When ordered Ba₀.₅Ca₀.₅Cl₂ (P2₁/c, no. 14) is calculated with r²SCAN+rVV10, the density is 3.42 g/cm^3, the signed distance to the hull of all other phases (positive above) is 37 meV/atom and the cohesive energy of the solid is 4.50 eV/atom.

We ran DFT-r2SCAN on SrBeSi2N4 (P-62c) and found that its density is 3.60 g/cm^3, its signed distance to the hull of all other phases (positive above) is -49 meV/atom and its cohesive energy of the solid is 5.70 eV/atom.

We ran DFT-r2SCAN on La2HfO5 (C2/c) (no spin) and found that its density is 7.31 g/cm^3 and its cohesive energy of the solid is 7.30 eV/atom.

We ran DFT-r2SCAN on antiperovskite Fe₃NRh (Pm-3m, no. 221) and found that its density is 8.36 g/cm^3, its signed distance to the hull of all other phases (positive above) is 38 meV/atom, its cohesive energy of the solid is 4.98 eV/atom and its DOS(E_F) is 0.61 per eV per atom.

When Cu₂K₄Sb₃Te₈ (P-3m1, no. 164) is calculated with DFT-r2SCAN, the density is 4.94 g/cm^3, the signed distance to the hull of all other phases (positive above) is 22 meV/atom, the cohesive energy of the solid is 2.74 eV/atom and the DOS(E_F) is 0.23 per eV per atom.

When fluorite-type lutetium dihydride is calculated with DFT-r2SCAN, the density is 9.45 g/cm^3, the signed distance to the hull of all other phases (positive above) is -27 meV/atom, the cohesive energy of the solid is 3.76 eV/atom and the DOS(E_F) is 0.18 per eV per atom. In the lab, it shows a density of 9.22 g/cm³ (fluorite).

We ran PBE+U on Ba₂MnO₆Re (R-3m, no. 166) and found that its density is 6.88 g/cm^3 and its DOS(E_F) is 0.30 per eV per atom.

When CaEuO₂ (R-3m, no. 166) is calculated with DFT-PBE, the density is 6.11 g/cm^3, the signed distance to the hull of all other phases (positive above) is 35 meV/atom, the cohesive energy of the solid is 5.36 eV/atom and the DOS(E_F) is 0.41 per eV per atom.

When Al₁₂Ca₅Mg₁₂ (I-43m, no. 217) is calculated with DFT-r2SCAN, the density is 2.20 g/cm^3, the signed distance to the hull of all other phases (positive above) is 33 meV/atom, the cohesive energy of the solid is 2.71 eV/atom and the DOS(E_F) is 0.40 per eV per atom.

When Cu₃Ni₂O₅ (P1, no. 1) is calculated with DFT-r2SCAN, the density is 6.76 g/cm^3 and the cohesive energy of the solid is 4.41 eV/atom.

When Ba₂MoO₆Sc (Fm-3m, no. 225) is calculated with DFT-PBE, the density is 6.12 g/cm^3, the cohesive energy of the solid is 6.12 eV/atom and the DOS(E_F) is 0.32 per eV per atom.

We ran DFT-r2SCAN on AgCd (P2₁3, no. 198) (NSP calculation) and found that its density is 9.48 g/cm^3, its cohesive energy of the solid is 1.99 eV/atom and its DOS(E_F) is 0.29 per eV per atom.

We ran r²SCAN+U on MnGeF8 (Imm2) and found that its density is 4.13 g/cm^3 and its signed distance to the hull of all other phases (positive above) is 24 meV/atom.

When La3GdO6 (P3m1) is calculated with DFT-r2SCAN, the density is 7.01 g/cm^3, the signed distance to the hull of all other phases (positive above) is 21 meV/atom and the cohesive energy of the solid is 6.96 eV/atom.

When BaRhO3 (P63/mmc) is calculated with DFT-r2SCAN, the density is 6.70 g/cm^3, the signed distance to the hull of all other phases (positive above) is 5 meV/atom, the cohesive energy of the solid is 5.06 eV/atom and the DOS(E_F) is 0.46 per eV per atom.

We ran r²SCAN+rVV10 on MnSb2S4 (Pnma) and found that its density is 4.53 g/cm^3, its signed distance to the hull of all other phases (positive above) is 1 meV/atom and its cohesive energy of the solid is 3.59 eV/atom. When it is measured, the density is 4.512 g/cm³ (single crystal, 295 K, X-ray density, single-crystal X-ray diffraction).

We ran DFT-r2SCAN on CFe₂Mo₄ (Fd-3m, no. 227) and found that its density is 9.24 g/cm^3, its signed distance to the hull of all other phases (positive above) is 83 meV/atom, its cohesive energy of the solid is 5.61 eV/atom and its DOS(E_F) is 0.66 per eV per atom.

We ran DFT-r2SCAN on O₇Pa₂Si (I222, no. 23) and found that its density is 6.89 g/cm^3, its signed distance to the hull of all other phases (positive above) is 451 meV/atom and its cohesive energy of the solid is 6.81 eV/atom.

When CoCr₃O₆ (R-3, no. 148) is calculated with r²SCAN+U, the density is 5.48 g/cm^3 and the signed distance to the hull of all other phases (positive above) is 47 meV/atom.

We ran r²SCAN+U on NaFeO₂ (sodium ferrite) (C2/c, no. 15) and found that its density is 4.41 g/cm^3. Experimentally, NaFeO2 (phase not stated) has a density of 4.05 g/cm³.

When K₃O₄Pt₂ (Cmcm, no. 63) is calculated with DFT-r2SCAN, the density is 5.86 g/cm^3, the signed distance to the hull of all other phases (positive above) is -51 meV/atom and the cohesive energy of the solid is 4.02 eV/atom.

We ran DFT-r2SCAN on ordered Na₀.₅Li₀.₅SbO₂ (Pc, no. 7) and found that its density is 4.03 g/cm^3 and its cohesive energy of the solid is 4.03 eV/atom.

We ran r²SCAN+rVV10 on BaCdNa₂P₂ (Pmc2₁, no. 26) and found that its density is 4.01 g/cm^3 and its cohesive energy of the solid is 2.88 eV/atom.

We ran DFT-r2SCAN on FeLi₂N₂ (Ibam, no. 72) and found that its density is 3.21 g/cm^3, its signed distance to the hull of all other phases (positive above) is 37 meV/atom, its cohesive energy of the solid is 3.91 eV/atom and its DOS(E_F) is 0.05 per eV per atom.